According to TASK, Zn on Al's site near the interface of amorphous Al2O3 on amorphous InGaZn4O7 (5.2 Å into the amorphous Al2O3 from interface 1, at a site bonded to 4 O) (remark: one site in one model; one charge is only metastable; the glass itself may hold the carrier; the same calculation in HSE06 missed its lab check) has a +1/0 trap level above the valence band edge of amorphous InGaZn4O7 of -0.18 eV, a +1/-1 trap level above the valence band edge of amorphous InGaZn4O7 of -0.13 eV and a 0/-1 trap level above the valence band edge of amorphous InGaZn4O7 of -0.09 eV.
At the HSE06 level, an O vacancy near the interface of amorphous HfO2 on amorphous InGaZn4O7 (1.0 Å into the amorphous HfO2 from interface 1, at a site bonded to 2 Hf + 1 Zn) (remark: one site in one model; one charge is only metastable; a charge may be bound only by the small cell; this method missed its lab check) shows a +1/0 trap level above the valence band edge of amorphous InGaZn4O7 of 2.64 eV, an energy from the +1/0 transition level up to the amorphous InGaZn4O7 CBM of -0.16 eV, a +1/0 trap level above the valence band edge of amorphous HfO2 of 2.37 eV and an energy from the +1/0 transition level up to the amorphous HfO2 CBM of 3.19 eV.